DFT results

When a shorted metal-ferroelectric-metal structure of Pca2_1 Hf₀.₅Zr₀.₅O₂(001) with N-terminated ZrN(111) as top and bottom electrodes (NaCl-type ZrN strained onto a cation-ordered film of 8 cation planes, sharp-interface monodomain model, polarization relative to the cubic CaF₂-type structure) is calculated with r2SCAN+rVV10 (remark: not checked against measurements; the electrode is strained by up to 6.7%; an electrode reconstructed), the out-of-plane polarization Pz of the film's central structure, evaluated at zero field with cubic fluorite as the reference is 59.5 μC/cm2, the D at the film center is 60.8 μC/cm2 and the out-of-plane strain at the film center relative to bulk with the same in-plane lattice parameters is -0.4 %.
We ran r2SCAN+rVV10 on the Fe(001)/P4mm-PbTiO₃(001)/Fe(001) junction in short circuit (PbO-terminated film of 17 cation planes, bcc Fe electrodes coherently strained to the film, sharp interfaces, monodomain) (remark: not checked against measurements; carriers spilled into the film in r2SCAN+rVV10, so barriers and fields reflect a pinned band edge, not the interface) and found that its zero-field polarization along the film normal for the mid-film geometry is 82.7 μC/cm2 and its D at the film center is 81.5 μC/cm2.
When the Rh(110)/P21/c-ZrO₂(001)/Rh(110) heterostructure in short circuit (8-cation-plane film at the polar phase's lattice, twofold axis a ∥ the polar phase's long axis, fcc Rh strained to fit the film, abrupt single-domain) is calculated with r2SCAN+rVV10 (remark: not checked against measurements), the out-of-plane polarization Pz of the film's central structure, evaluated at zero field with cubic fluorite as the reference is 0.0 μC/cm2, the D at the film center is 0.0 μC/cm2 and the out-of-plane strain at the film center relative to bulk with the same in-plane lattice parameters is 0.5 %.
When a wurtzite Al₀.₆₇Sc₀.₃₃N(0001) capacitor with short-circuited Pt(111) electrodes (8 cation planes thick, ordered alloy with zigzag chains of the rarer cation, fcc Pt strained to fit the film, abrupt single-domain model, with 1 N removed and 1 O added for each outermost cation at its top interface, polarized toward the top interface) is calculated with r2SCAN+rVV10 (remark: not checked against measurements; a band edge is near the Fermi level in r2SCAN+rVV10, so carriers may spill into the film), the zero-field surface-normal polarization of the local structure at mid-thickness (layered hexagonal P6₃/mmc phase taken as P = 0) is 93.5 μC/cm2 and the D at the film center is 88.7 μC/cm2.